Task: estimate the BLYP result for intermetallic AgCo₄ (I4/m) (+3% biaxial strain parallel to (001)).
Answer: density of states within about 0.2 eV of the Fermi energy 0.995 states/eV per atom, spin polarization near the Fermi level -70.19 % and largest local magnetic moment (spin contribution) 1.622 μB

Q: What does DFT (PBEsol) give for indium aluminum sulfide (In₂AlS₄) (I-4)?
A: The density of states within about 0.2 eV of the Fermi energy is 0.335 states/eV per atom.

Task: estimate the DFT (r2SCAN) result for ruthenium nickel germanide (Ru₂NiGe₂) (I4mm) (remark: doubtful: the average over energy may be far from the value at the Fermi level itself, and can even change the other way).
Answer: density of states within about 0.2 eV of the Fermi energy 0.846 states/eV per atom

Task: estimate the WC result for LiCoN (Pmn21) (+4.5% biaxial strain in the (010) plane, other dimensions held).
Answer: density of states within about 0.2 eV of the Fermi energy 0.598 states/eV per atom

Task: estimate the DFT (PBEsol) result for intermetallic AgIn (P6/mmm).
Answer: density of states within about 0.2 eV of the Fermi energy 0.357 states/eV per atom

Q: What does DFT (LDA) give for V₂TiS₄Se₂ (P3m1)?
A: The density of states within about 0.2 eV of the Fermi energy is 0.601 states/eV per atom, the spin polarization near the Fermi level is -34.11 % and the largest local magnetic moment (spin contribution) is 0.717 μB.

Q: What does MS-PBEl give for Lu3HfN4 (Cmmm)?
A: The density of states within about 0.2 eV of the Fermi energy is 0.128 states/eV per atom.

Task: estimate the optB86b-vdW result for manganese aluminum germanide (MnAl₂Ge) (Cmcm).
Answer: density of states within about 0.2 eV of the Fermi energy 0.470 states/eV per atom, spin polarization near the Fermi level -42.83 % and largest local magnetic moment (spin contribution) 0.431 μB

Q: What does WC give for Cu₂ZnPbS₂Se₂ (P1)?
A: The density of states within about 0.2 eV of the Fermi energy is 0.259 states/eV per atom.

Task: estimate the MS-PBEl result for intermetallic MoPtGa (Cmmm) (+2% strain along [100], no Poisson relaxation).
Answer: density of states within about 0.2 eV of the Fermi energy 0.590 states/eV per atom

Task: estimate the PBEsol+SOC result for intermetallic CoCu (P3m1).
Answer: density of states within about 0.2 eV of the Fermi energy 0.641 states/eV per atom, largest local magnetic moment (spin contribution) 1.559 μB and largest orbital moment magnitude on any atom 0.072 μB

Q: What does DFT (PBEsol) give for Ag9Cu (C2/m)?
A: The density of states within about 0.2 eV of the Fermi energy is 0.249 states/eV per atom.

Q: What does DFT (PBEsol) give for intermetallic ZrAg₆Al (P4/mmm)?
A: The density of states within about 0.2 eV of the Fermi energy is 0.435 states/eV per atom, the C11 is 192.6 GPa, the C12 is 41.35 GPa, the C13 is 108.0 GPa, the C33 is 159.9 GPa and the C44 is 47.57 GPa.

Task: estimate the vdW-DF3-opt1 result for intermetallic Cd₆Cu (R-3) (lattice parameters set to Ag₆Cu values).
Answer: density of states within about 0.2 eV of the Fermi energy 0.315 states/eV per atom

Q: What does hybrid DFT (HSE06) give for PdPtFeTe6 (P312)?
A: The density of states within about 0.2 eV of the Fermi energy is 0.362 states/eV per atom and the largest local magnetic moment (spin contribution) is 0.013 μB.

Task: estimate the LAK result for vanadium cobalt silicide (V₅CoSi₂) (P-4m2).
Answer: density of states within about 0.2 eV of the Fermi energy 0.704 states/eV per atom

Task: estimate the hybrid DFT (HSE06) result for intermetallic TiNb₂Ru₄Al (R-3m).
Answer: density of states within about 0.2 eV of the Fermi energy 0.207 states/eV per atom, GH 139.3 GPa, Hill Young's modulus EH 354.3 GPa, C11 443.2 GPa, C12 159.8 GPa and C13 173.9 GPa

Task: estimate the hybrid DFT (HSE06) result for intermetallic Al₄Co₅ (I4/mmm).
Answer: density of states within about 0.2 eV of the Fermi energy 0.137 states/eV per atom, spin polarization near the Fermi level 34.29 % and largest local magnetic moment (spin contribution) 1.931 μB

Q: What does DFT (r2SCAN) give for LaFeIrAsP (C222)?
A: The density of states within about 0.2 eV of the Fermi energy is 0.478 states/eV per atom.

Task: estimate the hybrid DFT (HSE06) result for cadmium antimonide (CdSb₂) (P-3m1).
Answer: density of states within about 0.2 eV of the Fermi energy 0.340 states/eV per atom and Fermi velocity averaged over the Fermi surface 9.480 10⁵ m/s

Q: What does TM give for intermetallic CrPt (Pmma) (remark: not the ground state; doubtful)?
A: The density of states within about 0.2 eV of the Fermi energy is 0.791 states/eV per atom and the Fermi velocity averaged over the Fermi surface is 3.070 10⁵ m/s.

Q: What does SCAN give for Y2C electride (R-3m) (+0.75% biaxial strain in the (10-10) plane)?
A: The density of states within about 0.2 eV of the Fermi energy is 0.778 states/eV per atom and the Fermi velocity averaged over the Fermi surface is 2.256 10⁵ m/s.

Task: estimate the LDA (VWN) result for intermetallic PtSn (Pm-3m).
Answer: density of states within about 0.2 eV of the Fermi energy 0.520 states/eV per atom and Fermi velocity averaged over the Fermi surface 7.467 10⁵ m/s

Task: estimate the DFT (r2SCAN) result for Mo4IrCoSi2 (P-4m2).
Answer: density of states within about 0.2 eV of the Fermi energy 0.522 states/eV per atom, spin polarization near the Fermi level 64.43 %, GH 69.32 GPa, Hill Young's modulus EH 190.6 GPa, C11 347.9 GPa and C12 201.0 GPa

Task: estimate the DFT (PBEsol) result for Na5CuN2 (I4/mmm).
Answer: density of states within about 0.2 eV of the Fermi energy 0.429 states/eV per atom

Task: estimate the DFT (r2SCAN) result for intermetallic LaZnAl (P6₃mc) (sheared by +2.25% between the [11-20] and [1-100] axes) (remark: doubtful: the average over energy may be far from the value at the Fermi level itself, and can even change the other way).
Answer: density of states within about 0.2 eV of the Fermi energy 0.147 states/eV per atom

Task: estimate the DFT (PBEsol) result for intermetallic NbMoAl₆ (P4/mmm) (-4.5% strain along [001], no Poisson relaxation).
Answer: density of states within about 0.2 eV of the Fermi energy 0.486 states/eV per atom, energy difference ΔE with respect to the unstrained lattice 28.55 meV per atom and uniaxial tensile stress (negative in compression) -13.82 GPa

Task: estimate the DFT (r2SCAN) result for intermetallic Ba₂PtNi₃ (R-3m) (+2% strain along [0001], no Poisson relaxation).
Answer: density of states within about 0.2 eV of the Fermi energy 0.496 states/eV per atom, energy difference ΔE with respect to the unstrained lattice 2.874 meV per atom and uniaxial tensile stress (negative in compression) 2.307 GPa

Q: What does TM give for UFe2Si2 (I4/mmm) (+2.25% biaxial strain in the (001) plane, other dimensions held)?
A: The density of states within about 0.2 eV of the Fermi energy is 0.762 states/eV per atom, the spin polarization near the Fermi level is 36.15 %, the largest local magnetic moment (spin contribution) is 1.731 μB, the energy difference ΔE with respect to the unstrained lattice is 10.87 meV per atom and the half-trace of the in-plane stress tensor (compression negative) is 7.122 GPa.

Task: estimate the r²SCAN+SOC result for W₅Al₂CN₂ (R-3m).
Answer: density of states within about 0.2 eV of the Fermi energy 0.590 states/eV per atom

Task: estimate the DFT (r2SCAN) result for InAl₃N₃As (Cm) (lattice parameters set to InAl₃N₃P values).
Answer: density of states within about 0.2 eV of the Fermi energy 0.098 states/eV per atom

Q: What does LDA+U give for Ti3SbO2 (P-3m1) (at 6 GPa)?
A: The density of states within about 0.2 eV of the Fermi energy is 0.784 states/eV per atom.